According to LAK on r2SCAN geometries, an O atom (bonded to 2 In and 2 Zn at 1.99 to 2.14 Å) in amorphous In-Zn-O with In:Zn = 1:2 (melt-quench model no. 2, without defects) (remark: such values missed their lab check; a learned potential made the glass; the sign means little, as η is near 1) has an electric quadrupole coupling constant C_Q of the O-17 nucleus of -0.98 MHz.

At the r2SCAN with semicore states level, an O atom (bonded to 1 In, 1 Ga and 2 Zn at 1.88 to 2.45 Å) in InGaZnO4 (amorphous, quench rate = 270 K/ps) (melt-quench model no. 1, without defects) (remark: such values missed their lab check; a learned potential made the glass) shows an electric quadrupole coupling constant C_Q of the O-17 nucleus of 5.58 MHz.

At the r2SCAN with semicore states level, an O atom (bonded to 1 In, 1 Ga and 1 Zn at 1.80 to 2.05 Å) in amorphous phase of In-Ga-Zn-O with 4:2:3 cation stoichiometry (melt-quench model no. 5, without defects) (remark: such values missed their lab check; a learned potential made the glass) shows an electric quadrupole coupling constant C_Q of the O-17 nucleus of 3.42 MHz.

According to HSE06 on r2SCAN geometries, an O atom (bonded to 1 In and 3 Zn; 2.90 Å from the defect) at interstitial H (charge -1; as H on metal; nearest metals Zn at 1.6 Å, Zn at 1.9 Å, In at 2.7 Å, Zn at 2.9 Å and Zn at 2.9 Å) in amorphous In-Zn-O with In:Zn = 1:3 (remark: such values missed their lab check; a learned potential made the glass; usually not the lowest form at this charge; includes a lasting rearrangement of the glass) has an electric quadrupole coupling constant C_Q of the O-17 nucleus of 2.67 MHz.

At the LAK on r2SCAN geometries level, an O atom (bonded to 4 In; 3.04 Å from the defect) at an O vacancy (charge 0; the missing O was bonded to 3 In; nearest metals In at 1.8 Å, In at 2.3 Å, In at 2.3 Å, In at 3.1 Å and In at 3.6 Å) in amorphous phase of In-Ga-Zn-O with 10:1:1 cation stoichiometry (remark: such values missed their lab check; a learned potential made the glass; it may ionize in a larger cell) shows an electric quadrupole coupling constant C_Q of the O-17 nucleus of 3.24 MHz.

At the DFT-r2SCAN level, an O atom (bonded to 4 Zn; 2.95 Å from the defect) at an O vacancy holding one H (charge +1; as H on metal; the missing O was bonded to 1 Ga and 3 Zn; nearest metals Ga at 1.7 Å, Zn at 1.9 Å, Zn at 2.5 Å, Zn at 2.6 Å and Zn at 3.2 Å) in amorphous phase of In-Ga-Zn-O with 1:1:4 cation stoichiometry (remark: such values missed their lab check; a learned potential made the glass; includes a lasting rearrangement of the glass) shows an electric quadrupole coupling constant C_Q of the O-17 nucleus of -2.37 MHz and a η_Q of 0.73.

At the DFT-r2SCAN level, an O atom (bonded to 3 In and 1 Zn; 2.90 Å from the defect) at an O vacancy (charge 0; the missing O was bonded to 1 In and 2 Zn; nearest metals In at 1.7 Å, Zn at 1.7 Å, Zn at 2.6 Å, In at 3.5 Å and In at 3.6 Å) in amorphous In-Zn-O with In:Zn = 5:1 (remark: such values missed their lab check; a learned potential made the glass) shows an electric quadrupole coupling constant C_Q of the O-17 nucleus of -2.15 MHz and a η_Q of 0.53.

At the HSE06 on r2SCAN geometries level, an O atom (bonded to 2 In and 1 Ga; 3.46 Å from the defect) at an O vacancy holding two H (charge +2; as one H on metal and a hydroxyl; the missing O was bonded to 3 In and 1 Ga; nearest metals In at 2.1 Å, Ga at 2.1 Å, In at 2.4 Å, In at 2.6 Å and In at 3.3 Å) in amorphous In-Ga-O with In:Ga = 2:1 (remark: such values missed their lab check; a learned potential made the glass) shows an electric quadrupole coupling constant C_Q of the O-17 nucleus of 4.58 MHz.

According to r2SCAN with semicore states, an O atom (bonded to 2 In, 1 Ga and 1 Zn at 1.98 to 2.20 Å) in amorphous phase of In-Ga-Zn-O with 3:1:1 cation stoichiometry (melt-quench model no. 1, without defects) (remark: such values missed their lab check; a learned potential made the glass) has an electric quadrupole coupling constant C_Q of the O-17 nucleus of -1.61 MHz.

According to LAK on r2SCAN geometries, an O atom (bonded to 2 In, 1 Ga and 1 Zn; 3.82 Å from the defect) at an O vacancy holding two H (charge 0; as two H on metals; the missing O was bonded to 2 In and 2 Zn; nearest metals Zn at 2.0 Å, In at 2.1 Å, In at 2.2 Å, Zn at 2.5 Å and Zn at 3.4 Å) in amorphous phase of In-Ga-Zn-O with 2:1:1 cation stoichiometry (remark: such values missed their lab check; a learned potential made the glass) has an electric quadrupole coupling constant C_Q of the O-17 nucleus of 1.74 MHz.

According to LAK on r2SCAN geometries, an O atom (bonded to 1 Ga and 3 Zn at 1.90 to 2.04 Å) in amorphous In-Ga-Zn oxide (In:Ga:Zn = 1:1:2) (defect-free, quenched sample 4) (remark: such values missed their lab check; a learned potential made the glass) has an electric quadrupole coupling constant C_Q of the O-17 nucleus of -3.08 MHz.

According to DFT-r2SCAN, an O atom (bonded to 4 In at 2.14 to 2.40 Å) in amorphous In-Ga-O with In:Ga = 3:1 (melt-quench model no. 4, without defects) (remark: such values missed their lab check; a learned potential made the glass) has an electric quadrupole coupling constant C_Q of the O-17 nucleus of 3.38 MHz and a η_Q of 0.03.